Computed values

Within r2SCAN+rVV10, AlGaSe<sub>3</sub> [Cm, No. 8] is found to have a bulk modulus of 37 GPa.